First-principles data

When Ti3PdPt2Ge3 in #156 (temperature: 300) is calculated with PET-OMAD, anharmonic (SCPH), static frequency at 300 K, on a structure that the potential relaxed and DFT didn't, the static SCPH frequency of the lowest zone-center optical mode at room temperature using an MLIP is 63 cm⁻¹.

We ran PET-OMat, anharmonic (SCPH), static frequency at 300 K (on a structure that the potential relaxed and DFT didn't) on TlInI2 in #225 (temperature: 300) and found that its static SCPH frequency of the lowest zone-center optical mode at room temperature using an MLIP is 17 cm⁻¹.

We ran PET-OMAD, anharmonic (SCPH), static frequency at 300 K (on a structure that the potential relaxed and DFT didn't) on Tl2ICl in #225 (temperature: 300) and found that its static SCPH frequency of the lowest zone-center optical mode at room temperature using an MLIP is 37 cm⁻¹.

When NaAlSiO4 in I-4 (temperature: 300) is calculated with PET-MAD, anharmonic (SCPH), static frequency at 300 K, on a structure that the potential relaxed and DFT didn't, the static SCPH frequency of the lowest zone-center optical mode at room temperature using an MLIP is 127 cm⁻¹.

When CsCu3S2 in P-3m1 (temperature: 300) is calculated with PET-MAD, anharmonic (SCPH), static frequency at 300 K, on a structure that the potential relaxed and DFT didn't, the static SCPH frequency of the lowest zone-center optical mode at room temperature using an MLIP is 55 cm⁻¹.

We ran PET-OMAD, anharmonic (SCPH), static frequency at 300 K, on a structure that the potential relaxed and DFT didn't on Ti2TaO in #166 (temperature: 300) and found that its static SCPH frequency of the lowest zone-center optical mode at room temperature using an MLIP is 84 cm⁻¹.

We ran PET-MAD, anharmonic (SCPH), static frequency at 300 K (on a structure that the potential relaxed and DFT didn't) on HgCd3P2I2 in #4 (temperature: 300) and found that its static SCPH frequency of the lowest zone-center optical mode at room temperature using an MLIP is 23 cm⁻¹.

We ran PET-OMat, anharmonic (SCPH), static frequency at 300 K, on a structure that the potential relaxed and DFT didn't on Sr2Ac2N3H in #166 (temperature: 300) and found that its static SCPH frequency of the lowest zone-center optical mode at room temperature using an MLIP is 17 cm⁻¹.

We ran PET-MAD, anharmonic (SCPH), static frequency at 300 K, on a structure that the potential relaxed and DFT didn't on NaCuSe in #129 (temperature: 300) and found that its static SCPH frequency of the lowest zone-center optical mode at room temperature using an MLIP is 61 cm⁻¹.

When ZrGaAl2 in I4/mmm (temperature: 300) is calculated with PET-OMAD, anharmonic (SCPH), static frequency at 300 K, on a structure that the potential relaxed and DFT didn't, the static SCPH frequency of the lowest zone-center optical mode at room temperature using an MLIP is 105 cm⁻¹.

We ran PET-OMAD, anharmonic (SCPH), static frequency at 300 K (on a structure that the potential relaxed and DFT didn't) on K3BiF6 in #148 (temperature: 300) and found that its static SCPH frequency of the lowest zone-center optical mode at room temperature using an MLIP is -14 cm⁻¹.

We ran PET-MAD, anharmonic (SCPH), static frequency at 300 K, on a structure that the potential relaxed and DFT didn't on Cu2ScInO4 in #166 (temperature: 300) and found that its static SCPH frequency of the lowest zone-center optical mode at room temperature using an MLIP is 45 cm⁻¹.

When Cs2RbKO4 in #25 (temperature: 300) is calculated with PET-OMAD, anharmonic (SCPH), static frequency at 300 K (on a structure that the potential relaxed and DFT didn't), the static SCPH frequency of the lowest zone-center optical mode at room temperature using an MLIP is 15 cm⁻¹.

We ran PET-OMAD, anharmonic (SCPH), static frequency at 300 K, on a structure that the potential relaxed and DFT didn't on BaNi2Ge in #194 (temperature: 300) and found that its static SCPH frequency of the lowest zone-center optical mode at room temperature using an MLIP is 33 cm⁻¹.

When GaAl3O6 in R3 (temperature: 300) is calculated with PET-OMAD, anharmonic (SCPH), static frequency at 300 K, on a structure that the potential relaxed and DFT didn't, the static SCPH frequency of the lowest zone-center optical mode at room temperature using an MLIP is 209 cm⁻¹.

When monoclinic GaAlO3 (temperature: 300) is calculated with PET-MAD, anharmonic (SCPH), static frequency at 300 K, on a structure that the potential relaxed and DFT didn't, the static SCPH frequency of the lowest zone-center optical mode at room temperature using an MLIP is 120 cm⁻¹.

We ran PET-OMAD, anharmonic (SCPH), static frequency at 300 K (on a structure that the potential relaxed and DFT didn't) on KMgBr3 in P63/m (temperature: 300) and found that its static SCPH frequency of the lowest zone-center optical mode at room temperature using an MLIP is 14 cm⁻¹.

When K2CdF4 in #139 (temperature: 300) is calculated with PET-OMAD, anharmonic (SCPH), static frequency at 300 K (on a structure that the potential relaxed and DFT didn't), the static SCPH frequency of the lowest zone-center optical mode at room temperature using an MLIP is 57 cm⁻¹.

When Ba2AgSb in #225 (temperature: 300) is calculated with PET-OMat, anharmonic (SCPH), static frequency at 300 K (on a structure that the potential relaxed and DFT didn't), the static SCPH frequency of the lowest zone-center optical mode at room temperature using an MLIP is 54 cm⁻¹.

When Li2TlPb in #225 (temperature: 300) is calculated with PET-OMAD, anharmonic (SCPH), static frequency at 300 K, on a structure that the potential relaxed and DFT didn't, the static SCPH frequency of the lowest zone-center optical mode at room temperature using an MLIP is 55 cm⁻¹.

We ran PET-MAD, anharmonic (SCPH), static frequency at 300 K, on a structure that the potential relaxed and DFT didn't on AlWO4 in #12 (temperature: 300) and found that its static SCPH frequency of the lowest zone-center optical mode at room temperature using an MLIP is 161 cm⁻¹.

We ran PET-OMAD, anharmonic (SCPH), static frequency at 300 K (on a structure that the potential relaxed and DFT didn't) on hexagonal lithium zinc antimonide in #186 (temperature: 300) and found that its static SCPH frequency of the lowest zone-center optical mode at room temperature using an MLIP is 59 cm⁻¹.

When RbBiTe2 in #166 (temperature: 300) is calculated with PET-OMAD, anharmonic (SCPH), static frequency at 300 K (on a structure that the potential relaxed and DFT didn't), the static SCPH frequency of the lowest zone-center optical mode at room temperature using an MLIP is 51 cm⁻¹.

When RbAlSiO4 in F-43m (temperature: 300) is calculated with PET-MAD, anharmonic (SCPH), static frequency at 300 K, on a structure that the potential relaxed and DFT didn't, the static SCPH frequency of the lowest zone-center optical mode at room temperature using an MLIP is -21 cm⁻¹.

We ran PET-OMat, anharmonic (SCPH), static frequency at 300 K (on a structure that the potential relaxed and DFT didn't) on CaNiF6 in #225 (temperature: 300) and found that its static SCPH frequency of the lowest zone-center optical mode at room temperature using an MLIP is -37 cm⁻¹.

When Na2LiBi in #225 (temperature: 300) is calculated with PET-OMAD, anharmonic (SCPH), static frequency at 300 K (on a structure that the potential relaxed and DFT didn't), the static SCPH frequency of the lowest zone-center optical mode at room temperature using an MLIP is 93 cm⁻¹.

We ran PET-MAD, anharmonic (SCPH), static frequency at 300 K, on a structure that the potential relaxed and DFT didn't on Rh3H8 in Pm-3m (temperature: 300) and found that its static SCPH frequency of the lowest zone-center optical mode at room temperature using an MLIP is 123 cm⁻¹.

When SrBePH in #129 (temperature: 300) is calculated with PET-OMat, anharmonic (SCPH), static frequency at 300 K, on a structure that the potential relaxed and DFT didn't, the static SCPH frequency of the lowest zone-center optical mode at room temperature using an MLIP is 102 cm⁻¹.

We ran PET-MAD, anharmonic (SCPH), static frequency at 300 K, on a structure that the potential relaxed and DFT didn't on RbLi2AcF6 in #123 (temperature: 300) and found that its static SCPH frequency of the lowest zone-center optical mode at room temperature using an MLIP is 68 cm⁻¹.

We ran PET-OMAD, anharmonic (SCPH), static frequency at 300 K (on a structure that the potential relaxed and DFT didn't) on LiCaI3 in C2/m (temperature: 300) and found that its static SCPH frequency of the lowest zone-center optical mode at room temperature using an MLIP is 35 cm⁻¹.

When SrPdH3 in Pm-3m (temperature: 300) is calculated with PET-MAD, anharmonic (SCPH), static frequency at 300 K, on a structure that the potential relaxed and DFT didn't, the static SCPH frequency of the lowest zone-center optical mode at room temperature using an MLIP is 125 cm⁻¹.

We ran PET-OMAD, anharmonic (SCPH), static frequency at 300 K (on a structure that the potential relaxed and DFT didn't) on cesium tin iodide in #221 (temperature: 300) and found that its static SCPH frequency of the lowest zone-center optical mode at room temperature using an MLIP is 23 cm⁻¹.